| Formula | Symmetry | Case | Method | Remark | IP [eV] | measured |
|---|---|---|---|---|---|---|
| (010) Ge5Si3C2 surface | Cm, no. 8 | t_film = 7.3 Å | PBE | - | 4.81 | - |
| HfTiO4 | C2 | (100) surface, 4.8 Å film | HSE06 | - | 9.09 | - |
| (010) SrSO3 surface | P21/m, no. 11 | t_film = 13.1 Å | PBEsol | - | 5.85 | - |
| (100) HInO2 surface | Pmn21, no. 31 | t_film = 13.3 Å | PBE+D3 | - | 6.43 | - |
| (010) AlB3N3P surface | Cm, no. 8 | t_film = 4.2 Å | vdW-DF-C09 | - | 5.36 | - |
| delta-GaSe | - | two-dimensional structure, layer count 3 | PBE+D3(BJ) | - | 5.30 | GaSe (phase not stated): ionisation energy = 5.4 eV |
| (100) ZrTiO4 surface | Pmma, no. 51 | t_film = 7.8 Å | PBEsol | - | 6.72 | - |
| (010) baddeleyite-type TaNO surface | - | t_film = 10.1 Å | PW91 | - | 3.30 | - |
| (0001) SnO2 surface | P3121, no. 152 | t_film = 8.5 Å | PBE | - | 7.52 | SnO2 (P42/mnm): ionisation energy = 7.9 eV (valence band maximum relative to vacuum) |
| CdSe | - | thin (10-10)-oriented layer, around 11 angstroms thick, outermost selenium swapped out for sulfur | WC | - | 5.92 | - |
| Ga2TeSe | P3m1, no. 156 | two-dimensional structure, layer count 3 | HSE06@PBE | doubtful | 5.49 | - |
| (11-20) Hg2STe surface | R3m, no. 160 | t_film = 4.3 Å | PBE | - | 5.34 | - |
| WSe2 | - | two-dimensional structure | rev-vdW-DF2 | - | 5.33 | - |
| (110) half-Heusler ZrCoBi surface | - | t_film = 8.8 Å | r2SCAN | - | 4.09 | - |
| NbSeSBr2 | C2/m, no. 12 | two-dimensional structure, layer count 2 | HSE06@PBE | - | 5.77 | - |
| (010) SnS surface | Pnma, no. 62 | t_film = 8.0 Å | PBE | - | 5.14 | SnS (Pnma): ionisation energy = 4.71 eV (single crystal, 300 K, XPS) |